Computed values

r2SCAN+rVV10 gives a surface Ru atom (bonded to 9 Ru, and to 2 C and Mo of the adsorbate; 0.1 Å above the adsorbate-free surface's top heavy atom) beside intact adsorbed Mo(C6H6)2 on adsorbate-free Ru (0001) facet (adsorbate coverage of 0.99 per nm²) (remark: partly dissociated, with a bond stretched by over 18%; at best metastable, as a reacted form is lower) a shortest Ru-Ru bond distance of 2.66 Å, a maximum Ru–Ru bond length of 2.82 Å, a shortest surface–adsorbate Ru–C distance of 2.25 Å, a maximum Ru–C bond distance to the adsorbate of 2.34 Å and a substrate–adsorbate bond distance d(Ru–Mo) of 2.99 Å.